{"compound": "baddeleyite-type hafnium oxide", "system": "Ruᵢ defect, charge +3, spin 1/2, about Ci symmetry, nucleus: Ru with 6 O at 1.98 to 2.18 Å and 2 Hf at 2.58 Å, part of the defect and with the most spin", "method": "r2SCAN on HSE06 geometries", "net spin within the atom's Voronoi cell [electrons]": 0.759}
{"compound": "2-atom Pt cluster on the Cu(100) surface", "system": "lowest form found, unreacted with the surface", "method": "DFT-PBEsol", "remark": "the same calculation in r2SCAN+rVV10 missed its lab check", "binding energy per atom relative to isolated adatoms (positive = bound) [eV]": 0.15, "reaction energy for cluster(N) → cluster(N−1) + isolated adatom, all adsorbed [eV]": 0.30, "per-atom energy with the bulk metal as zero [eV]": 0.68}
{"compound": "intermediate in the gas-phase exchange of ligands between RhCl(CO)₂ and SiH₂Cl₂ to give RhH(CO)₂ and SiHCl₃", "system": "singlet, whose only reacting bonds are the old Rh-Cl and the new Rh-H", "method": "ωB97X-D3(BJ)", "Rh–Cl distance (bond broken in the reaction) [Å]": 2.32, "Mayer bond order (MBO) of the Rh–Cl bond cleaved during the reaction": 0.92, "Si–H distance (bond broken in the reaction) [Å]": 2.00, "Mayer bond order (MBO) of the Si–H bond cleaved during the reaction": 0.22, "rhodium–hydrogen distance for the bond that the reaction forms [Å]": 1.57, "Mayer bond order of the Rh–H bond formed in the reaction": 0.74}
{"compound": "bixbyite In2O3", "space_group": "Ia-3", "system": "vacancy of O next to interstitial H, charge +1, C1 symmetry, local vibrational mode: the 2nd highest of 3", "method": "RPBE at r2SCAN's lattice", "remark": "the H fills the vacancy", "harmonic wavenumber [cm⁻¹]": 781}
{"compound": "wurtzite AlN containing 8.33 at.% scandium relative to total cations", "system": "(0001) film at -3% biaxial strain, one quasi-random Al44Sc4N48 cell, single domain", "method": "DFT (LDA)", "remark": "not checked against measurements", "C11 [GPa]": 414, "C12 [GPa]": 185, "C13 [GPa]": 131, "C33 [GPa]": 406, "C44 [GPa]": 92}
{"compound": "SiH on Co/Si-terminated CoSi(100)", "method": "optB88-vdW//rev-vdW-DF2", "remark": "the same calculation in rev-vdW-DF2 missed its lab check", "ΔE_form (ref. SiH₄(g) and H₂(g)) [eV]": -0.30}
{"compound": "gas-phase reaction [WOF4]2 → 2 WOF4", "method": "CCSD(T)//PBE0-D3(BJ)", "remark": "not checked against measurements", "ΔH_diss at 298 K [kJ/mol]": 68.4}
{"compound": "F–Rh pair (neutral atoms, isolated)", "system": "lowest electronic state found, relative to the separate atoms", "method": "scalar-relativistic MP2", "remark": "not checked against measurements", "two-body interaction energy at 1.3 Å separation [eV]": 6.818, "two-body interaction energy at 1.4 Å separation [eV]": 2.064, "two-body interaction energy at 1.5 Å separation [eV]": -0.958, "two-body interaction energy at 1.6 Å separation [eV]": -2.692}
{"compound": "one fluorine atom introduced into the amorphous WN structure", "system": "in one cell, at the most stable site, with nearby atoms W 2.15, W 2.15, W 2.26, N 2.39, N 2.41, N 2.41 Å away, without zero-point energy", "method": "PBEsol on rescaled r2SCAN geometries", "remark": "not checked against measurements; a learned potential made the glass", "energy of solution per solute atom at the most favorable site with respect to gas-phase F₂ [eV]": -2.44}
{"compound": "fcc niobium dihydride", "method": "rev-vdW-DF2", "remark": "not checked against measurements", "Gibbs energy of formation, harmonic approximation, 200 °C, H₂ pressure 1 bar, from solid Nb [eV atom⁻¹]": 0.002, "Gibbs energy of formation, harmonic approximation, 300 °C, H₂ pressure 1 bar, from solid Nb [eV atom⁻¹]": 0.051, "Gibbs energy of formation, harmonic approximation, 400 °C, H₂ pressure 1 bar, from solid Nb [eV atom⁻¹]": 0.100}
{"compound": "gaseous GaH3(NHMe2)", "system": "name: (dimethylamine)trihydridogallium", "method": "B2GP-PLYP-D3(BJ)//ωB97X-D3(BJ)", "remark": "not checked against measurements; the ion is at best metastable", "vertical photodetachment energy of the anion (loosely associated fragments) [eV]": 1.11}
{"compound": "gas-phase reaction GeEtCl3 → GeEtCl2 + Cl", "method": "ωB97M-V//PBE0-D3(BJ)", "reaction enthalpy for bond cleavage at 298 K [kJ/mol]": 390.1, "ΔG_rxn at 298 K and 1 bar [kJ/mol]": 348, "ΔG_rxn at 500 K and 1 bar [kJ/mol]": 320, "ΔG_rxn at 700 K and 1 bar [kJ/mol]": 291}
{"compound": "diamond cubic silicon", "space_group": "Fd3̄m", "system": "Hᵢ defect, net spin 0 μB at charge +1 and 1 μB at charge 0", "method": "hybrid DFT (HSE06)", "remark": "one charge is never the lowest (negative U); such values missed their lab check", "E_rel (q = +1, from the q = 0 geometry) [eV]": 0.04, "Huang-Rhys parameter for charge state +1, from the relaxed geometry of charge state 0": 1.3, "effective phonon energy ħΩ in charge state +1, along the +1/0 configuration coordinate [meV]": 36, "E_rel (q = 0, from the q = +1 geometry) [eV]": 0.04, "Huang-Rhys parameter for charge state 0, from the relaxed geometry of charge state +1": 1.2, "effective phonon energy ħΩ in charge state 0, along the +1/0 configuration coordinate [meV]": 34}
{"compound": "gaseous TaH3⁻", "system": "quartet, anion of: tantalum trihydride", "method": "PBE0-D3(BJ)//ωB97X-D3(BJ)", "remark": "the doublet is spin-contaminated, so the true gap may differ much", "relative electronic energy of the doublet state (quartet = 0) [eV]": 0.47}
{"compound": "4H-silicon carbide", "system": "O(C)–Va(Si) center, 4H polytype, charge 0, spin 1, on the hexagonal site of C and the quasi-cubic site of Si, about Cs symmetry, nucleus: Si with 4 C at 1.82 to 1.90 Å, 1.82 Å from the atom with the most spin, mean of 2 alike, the lower in isotropic coupling's size of 2 such", "method": "hybrid DFT (HSE06)", "net spin within the atom's Voronoi cell [electrons]": 0.008, "Ns↑ − Ns↓ in the atom's PAW sphere [electrons]": -0.003, "p-projected spin magnetization within the atom's PAW sphere [electrons]": -0.006, "d-orbital spin population in the atom's PAW sphere [electrons]": 0.009}
{"compound": "zirconium (Zr)", "space_group": "P6₃/mmc", "system": "scandium on a zirconium site at an I2-type (0001) stacking fault", "method": "DFT (r2SCAN)", "remark": "not checked against measurements", "ΔE_seg (site adjacent to the fault plane, nearest position, negative = segregation favored) [eV]": 0.098, "ΔE_seg (most favorable site near the fault, negative = segregation favored) [eV]": 0.017}
{"compound": "SiCl₃I(ads) on Si-terminated TiSi₂(111), C54 phase", "method": "rev-vdW-DF2", "largest Cl-Si bond length inside the adsorbate [Å]": 2.05, "intra-adsorbate Si–I bond length [Å]": 2.44}
{"compound": "As2Se3", "space_group": "C2/m", "system": "interstitial Ru", "method": "r2SCAN+rVV10 with HSE06 band edges", "remark": "a lower state may be missing; less sure for a partly filled d or f shell; this method missed its lab check", "(2+/0) charge transition level above the VBM [eV]": 0.52, "(2+/0) charge transition level below the CBM [eV]": 0.54}
{"compound": "gas-phase reaction MoOF4 + Si(CH3)(OSiH3)3 → MoO(CH3)F3 + SiF(OSiH3)3", "system": "second reactant: a molecular model of a methyl; surface modeled: a low-k organosilicate", "method": "transition-state theory with Eckart tunneling on ωB97M-V//ωB97X-D3(BJ) (ωB97X-V for some structures)", "remark": "not checked against measurements; another of the model's groups binds in the highest saddle, which may lie too low", "log10 of the per-collision reaction probability at 100 °C in the high-pressure limit": -27.6, "log10 of the per-collision reaction probability at 200 °C in the high-pressure limit": -23.2, "log10 of the per-collision reaction probability at 300 °C in the high-pressure limit": -20.2, "log10 of the per-collision reaction probability at 400 °C in the high-pressure limit": -18.1}
{"compound": "Pca2_1 ZrO₂ (010) slab in vacuum (6 cation layers)", "system": "polar axis c, with 2 HF taken up on each face per 27 Å² cell", "method": "HSE06 on r2SCAN+rVV10 geometries", "remark": "not checked against measurements; sensitive to the arrangement of H; the k-mesh can miss a band edge", "IE (higher-E_vac face) [eV]": 8.09, "ionization energy of the surface with the lower vacuum level [eV]": 7.94, "electron affinity χ on the side with the higher vacuum level [eV]": 2.39, "lower-vacuum-level-side electron affinity [eV]": 2.23, "calculated energy gap (counting any surface states) [eV]": 5.70}
{"compound": "transition state in the aqueous cleavage of the In-O bond of In(OH)2(H2O)-OSn(OH)3 (a cluster model of an oxide of In, Ga, Zn or Sn, such as IGZO or ITO) by water", "system": "3 further explicit waters, in pure water, hydrolysis; at this point: In-O breaks", "method": "B3LYP-D4/C-PCM", "interatomic distance r(In-O) for the bond to the departing group [Å]": 2.971, "modulus of the imaginary frequency ωi [cm⁻¹]": 93}
{"compound": "loss of a C atom from CH₃C* to the N/Ti-terminated TiN(100) surface, leaving CH₃* + C*", "method": "harmonic transition-state theory on rev-vdW-DF2", "remark": "this method missed its lab check on barriers", "log10(k1/s⁻¹), forward step, T = 200 °C": -3.4, "log10(k1/s⁻¹), forward step, T = 300 °C": -0.5, "log10(k1/s⁻¹), forward step, T = 400 °C": 1.6, "log10 of the reverse rate coefficient in s⁻¹ per surface site at 300 °C, for unit coverages of the reacting species": 5.3}
{"compound": "polar orthorhombic Hf₀.₅Zr₀.₅O₂ (space group Pca2_1) with 6.25% of the cations replaced by La and 6.25% by P", "system": "stress-free, one quasi-random Hf14Zr14La2P2O64 cell, single domain, axis 1 the long one and 3 along the polarization as counted from fluorite", "method": "hybrid DFT (HSE06)", "remark": "not checked against measurements; the polar phase is strongly distorted; a more distorted form of the stress-free polar phase is lower; uncertain, as one strain is very soft; functionals disagree widely", "piezoelectric strain constant d33 [pm/V]": 38.3}
{"compound": "silicon-rich hydrogenated amorphous silicon nitride (SiN:H) with 13% H (modelled as Si52N56H16)", "system": "reaction Si-N + NH3 → Si-NH2 + H-N of one molecule with one Si-N bond, at one 1.71 Å bond picked as typical, with the attacked Si bonded to 1 H and 3 N, and the leaving N to 3 Si at angles of 115° and 118° to the bond, in the product", "method": "r2SCAN+rVV10", "remark": "the glass is a bond-switching model; other bonds change too; the attacked bond doesn't fully break", "r(Si_attacked–N_leaving) [Å]": 2.01, "distance from the molecule-derived N to the attacked Si site [Å]": 1.82, "interatomic distance between the reacting molecule's N and the migrating H [Å]": 2.74, "N···H distance (leaving atom to transferred atom) [Å]": 1.03}